Calculated properties

Task: estimate the HSE06+BSE result for MgZnO2 [R3m] (at 2.5 GPa).
Answer: n(589 nm) with excitonic effects 2.001

Task: estimate the OFR2 result for hexagonal HfNbCAl [#186] (remark: doubtful: it includes the strain energy of another functional's geometry).
Answer: formation enthalpy -0.71 eV/atom